Crystal & System & Method & Remark & Binding energy relative to interstitial H 5.6 Å into amorphous HfO₂, bound positive, Fermi level at the amorphous InGaZnO₄ valence band edge [eV] & H binding energy relative to interstitial H 5.6 Å into a-HfO₂, positive if bound, E_F at midgap of a-InGaZnO₄ [eV] & E_B, positive when bound, relative to interstitial H 5.6 Å deep in amorphous HfO₂, E_F = E_CBM of amorphous InGaZnO₄ [eV] \\
\hline
an O vacancy with added H near the interface of amorphous HfO2 on amorphous InGaZnO4 & 0.0 Å into the amorphous HfO2 from interface 1 & r²SCAN & one site in one model; includes a wider rearrangement of the stack; a lower structure may be missing; the passivant doesn't stay bonded at the defect; its depth differs with its charge; not checked against measurements & 0.04 & 0.04 & 0.04 \\